DFT results

According to PBE, B1 lithium chloride has an electron band mass of 0.47 m0.
According to PBE, Os (P63/mmc) has a density of states within about 0.2 eV of the Fermi energy of 0.614 states/eV per atom and a Fermi-surface average of vF of 7.735 10⁵ m/s.
At the r2SCAN level, PbGe3S4 (Pm) (on the lattice of PbGe3Se4) shows a calculated electronic band gap of 1.49 eV.
According to r2SCAN, Tc2Al (I4/mmm) (-2.25% uniaxial strain along [001]) has a lowest optical-branch frequency at the BZ center (negative for an imaginary mode) of 274.1 1/cm.
At the PBEsol level, CuCrSnS4 (Imma) (under +1.5% shear between [100] and [001]) shows a largest atomic spin magnetic moment of 2.513 μB, a ΔE vs. the undeformed cell of 0.660 meV atom⁻¹ and a stress in shear of 0.760 GPa.
At the PET-OMat-S (machine-learned potential) level, Ti3Co3Ge2Si (P-6) (remark: without LO-TO splitting) shows a top zone-centre optical mode of 405 1/cm.
At the LDA level, AlBN2 (R3m) (+1% strain applied along the [0001] axis) shows a ΔE vs. the undeformed cell of 1.625 meV atom⁻¹ and a stress along the uniaxial loading direction (positive for tension) of 6.542 GPa.
At the PET-OMAD-S (machine-learned potential) level, cubic RbCdCl3 (Pm-3m) shows a B0 of 35 GPa.
According to PBE+D3(BJ), CdZn3O4 (Cm) (-1% uniaxial strain along [100]) has an electron band mass of 0.10 m0.
According to PBE, Ba2HfZrO6 (Fm-3m) (-2% (001) biaxial strain) has an electron band mass of 0.45 m0.
At the PBEsol level, PbMgZr2O6 (R3m) shows a formation energy from the elements of -2.72 eV atom⁻¹.
According to PBEsol, ordered Sn0.5Si0.5O2 (C2/m) has a formation energy from the elements of -2.05 eV atom⁻¹.